Calculated properties

formula & space group & method & remark & result \\
\hline
monoclinic C$_{2}$Si$_{3}$ & Cm & r2SCAN+rVV10 & doubtful & density of states within about 0.2 eV of the Fermi level 0.205 states/eV per atom \\
VIr5 & P4/mmm & TM & - & formation energy -0.18 eV/atom \\